Simulation summary

Crystal & Symmetry & Case & Theory & Remark & Result \\
\hline
BeSeO₃·H₂O & P2₁2₁2₁, orthorhombic & Be-site Ga (Ga_Be) & r²SCAN with HSE06 band edges & further charges may be stable & transition level (+1/-1) above E_v 3.99 eV; transition level (+1/-1) below E_c 2.59 eV \\
2H-WS₂ & P6₃/mmc, hexagonal & Ta–vacancy complex (Ta_W–V_W) & r2SCAN & Ta_W–v_W(-3) may not be converged & triple acceptor level (-2/-3) above E_v 1.05 eV \\
kermesite (Sb2OS2) & P-1 & S on O's site, site 2i at 0.07 0.91 0.07 & HSE06 & further charges may be stable & transition level (+4/+2) above E_v 0.69 eV; transition level (+4/+2) below E_c 1.27 eV; transition level (+2/0) above E_v 0.96 eV; transition level (+2/0) below E_c 0.99 eV \\
Ca₂PtSnO₆ (calcium platinum tin oxide) & P2₁/c, monoclinic & Sn-site Al (Al_Sn) & HSE06 & further charges may be stable & acceptor ionization energy (0/-1) 0.32 eV; acceptor level (0/-1) below E_c 2.44 eV \\
chalcostibite CuSbS₂ & - & Sb-site vacancy (V_Sb) & r²SCAN+rVV10 with HSE06 band edges & further charges may be stable & transition level (+1/-1) above E_v 0.39 eV; transition level (+1/-1) below E_c 1.23 eV; transition level (-1/-3) above E_v 0.46 eV; transition level (-1/-3) below E_c 1.16 eV \\
Ga₄AlSb₅ (gallium aluminum antimonide) & R3m, rhombohedral & Al-site Mg (Mg_Al) & r²SCAN+rVV10 with HSE06 band edges & - & acceptor ionization energy (0/-1) 0.02 eV; acceptor level (0/-1) below E_c 0.94 eV \\
Cd4Te3S & Pmn21 & interstitial H & r²SCAN+rVV10 with HSE06 band edges & - & transition level (+1/-1) above E_v 1.28 eV; transition level (+1/-1) below E_c 0.36 eV \\
BaS₃ (barium sulfide) & P4̄2₁m, tetragonal & S-site F (F_S), site 4e at 0.18 0.68 0.48 & r²SCAN+rVV10 with HSE06 band edges & - & acceptor ionization energy (0/-1) 0.87 eV; acceptor level (0/-1) below E_c 1.60 eV \\